First-principles data

| crystal | symmetry | system | theory | remark | defect relaxation volume in charge state +1 at EF = E_VBM [Å^3] | relaxation volume (charge state +1, electron reservoir at the CBM) [Å^3] | gradient of formation energy against tensile biaxial strain, (001) plane, charge +1, p-type limit (EF at VBM) [meV/%] | strain derivative of the defect formation energy under uniaxial tension along [100], charge state +1, Fermi level at the VBM [meV/%] |
|---|---|---|---|---|---|---|---|---|
| 4H-silicon carbide | #186 | technetium on the silicon site, in its lowest form at each charge | DFT-r2SCAN | not checked against measurements | 5.5 | 5.8 | -195 | -78 |